First-principles data

## triclinic GaTlCl6 (P-1)
r²SCAN+rVV10 results
magnetic moment: 0.00 μB per atom

## orthorhombic BeCd2O3 (Cmc21)
DFT-HSE06 results
computed least direct gap: 2.41 eV
density: 6.47 g/cm³
energy above competing phases: 60 meV/atom

## monoclinic GeSiSe3 (P21/c)
r²SCAN+D4 results
formation energy: -0.28 eV per atom

## TbLu3Br6 (P2/m)
r²SCAN+rVV10 results
density: 5.83 g/cm³
energy above competing phases: 34 meV/atom